Q: What does transition-state theory on rev-vdW-DF2//r2SCAN+rVV10 give for H2O adsorbed on a full inhibitor layer of CF3COOH (bound by CF3COOH → C2O2F3* + ½ H2; 6.1 per nm²) on Cu (111), bare (1.48 nm² cell, gas at 10 Pa) (remark: r2SCAN+rVV10 missed its lab check on layers' densities and losses; includes a rearrangement of the surface)?
A: The log10 of the equilibrium site occupancy (fraction of sites) by the intact molecule at 250 °C, neglecting reactions is -6.2.

Q: What does transition-state theory on rev-vdW-DF2//r2SCAN+rVV10 give for MoO2Br2 adsorbed on a full inhibitor layer of bis(dimethylamino)dimethylsilane (bound by SiMe2(NMe2)2 → SiC4H12N* + C2H6N*; 1.3 per nm²) on W (110), bare (1.48 nm² cell, gas at 10 Pa) (remark: not checked against measurements; with estimated vibrations)?
A: The log10 of the equilibrium site occupancy (fraction of sites) by the intact molecule at 400 °C, neglecting reactions is -8.4.

Q: What does transition-state theory on optB88-vdW//r2SCAN+rVV10 give for (cyclopentadienyl)tris(dimethylamido)zirconium adsorbed on bare TiN(100) (1.16 nm² cell, gas at 10 Pa) (remark: not checked against measurements; crowded by its periodic images)?
A: The log10 of the equilibrium site occupancy (fraction of sites) by the intact molecule at 250 °C, neglecting reactions is 0.0.

Q: What does transition-state theory on r2SCAN+rVV10 give for HfCl4 adsorbed on a full inhibitor layer of (dimethylamino)dimethyl(octyl)silane (bound by SiMe2(nOct)(NMe2) + H* → SiC10H23* + C2H7N; 2.8 per nm²), less one molecule per cell, on a-SiO$_2$ (4.1 OH/nm²) (1.45 nm² cell, gas at 10 Pa) (remark: not checked against measurements; one patch of a glass that a learned potential made; the reference layer relaxed to a lower form; the slab has a lower form; with estimated vibrations)?
A: The log10 of the equilibrium site occupancy (fraction of sites) by the intact molecule at 250 °C, neglecting reactions is -4.2.

Q: What does transition-state theory on rev-vdW-DF2//r2SCAN+rVV10 give for (1-ethyl-1,4-cyclohexadiene)(ethylbenzene)ruthenium adsorbed on bare a-HfO$_2$ (1.19 nm² cell, gas at 10 Pa) (remark: this method missed its lab check on desorption; one patch of a glass that a learned potential made)?
A: The log10 of the equilibrium site occupancy (fraction of sites) by the intact molecule at 250 °C, neglecting reactions is -1.9.

Q: What does transition-state theory on optB88-vdW//r2SCAN+rVV10 give for bis(cyclopentadienyl)nickel adsorbed on a full inhibitor layer of (dimethylamino)trimethylsilane (bound by SiMe3(NMe2) → SiC5H14N* + ½ H2; 1.9 per nm²) on Ru (0001), bare (1.57 nm² cell, gas at 10 Pa) (remark: not checked against measurements; with estimated vibrations)?
A: The log10 of the equilibrium site occupancy (fraction of sites) by the intact molecule at 250 °C, neglecting reactions is -7.6.

Task: estimate the transition-state theory on rev-vdW-DF2//r2SCAN+rVV10 result for MoOCl4 adsorbed on H-terminated Si$_{0.5}$Ge$_{0.5}$(100)-(2×1) (one H per dimer atom) (1.22 nm² cell, gas at 10 Pa) (remark: not checked against measurements; an electron probably moves on adsorption; one random arrangement of the alloy).
Answer: log10 of the equilibrium site occupancy (fraction of sites) by the intact molecule at 250 °C, neglecting reactions -5.3

Q: What does transition-state theory on rev-vdW-DF2//r2SCAN+rVV10 give for MoF6 adsorbed on a full inhibitor layer of (dimethylamino)trimethylsilane (bound by SiMe3(NMe2) → SiC5H14N* + ½ H2; 2.0 per nm²), less one molecule per cell, on bare Mo(110) (1.54 nm² cell, gas at 10 Pa) (remark: not checked against measurements; with estimated vibrations)?
A: The log10 of the equilibrium site occupancy (fraction of sites) by the intact molecule at 400 °C, neglecting reactions is 0.0.